ReSm<sub>3</sub>O<sub>7</sub> (#38) was studied in r2SCAN meta-GGA, where its maximum phonon frequency equals 789 1/cm, its arithmetic mean of the phonon frequencies equals 318 1/cm, its first-moment Debye temperature equals 609 K, its largest gap in the vibrational density of states (VDOS) equals 29 1/cm, its ZPVE equals 59.1 meV atom⁻¹ and its specific heat c<sub>v</sub> at 298 K equals 0.293 J/g·K.
SnCrGaO<sub>6</sub> (#102) was studied in r²SCAN+U, where its u<sub>rms</sub> of O along c at 298 K equals 0.065 Å and its root-mean-square displacement of oxygen perpendicular to the c axis at 298 K equals 0.075 Å.
Within r2SCAN meta-GGA, rock salt gallium mononitride (#225) is found to have a specific heat c<sub>v</sub> at 298 K of 0.472 J/g·K.
AgCdGaTe3 (Cm) was studied in r2SCAN meta-GGA, where its hole Fröhlich polaron binding energy equals 7 meV and its Fröhlich binding energy for electrons equals 3 meV.
Within r²SCAN+U, LiNbO3-type ScFeO<sub>3</sub> (#161) (at 300 K) is found to have a median mean free path Λ of thermal energy carriers of 45 nm, a median phonon group velocity (heat-carrying modes) of 4.1 km/s and a median τ of heat-carrying phonons of 10 ps.
Within r²SCAN+rVV10, MnMg<sub>4</sub>Te<sub>4</sub>S (#82) (at 300 K) is found to have a lattice component of thermal conductivity (κ<sub>l</sub>) of 6.8 W/mK, a κ<sub>lat</sub> without phonon-isotope scattering of 7.0 W/mK, a κ<sub>ph</sub> with boundary scattering for 100 nm grains of 2.6 W/mK, a lattice thermal diffusivity of 5.4 mm²/s, a C<sub>V</sub> per unit volume of 1.27 MJ/(m³ K) and a heat-capacity-weighted anharmonic linewidth (% of frequency) of 1.1.
IrCa<sub>2</sub>O<sub>4</sub> (#65) was studied in r2SCAN meta-GGA (remark: has imaginary modes; without LO-TO splitting), where its highest-frequency Γ mode without LO–TO splitting equals 575 1/cm.
Within HSE06 + SOC, holes in Ba4CaF10 (I4/m) (remark: The holes are so heavy that they may hop rather than move in bands, which the calculation assumes) is found to have an absolute Seebeck coefficient S(T = 900 K) at doping level N = 1e+18 cm⁻³ of 912 uV/K, an absolute Seebeck coefficient S(T = 900 K) at doping level N = 1e+19 cm⁻³ of 715 uV/K, an absolute Seebeck coefficient S(T = 900 K) at doping level N = 1e+20 cm⁻³ of 516 uV/K and an absolute Seebeck coefficient S(T = 900 K) at doping level N = 1e+21 cm⁻³ of 318 uV/K.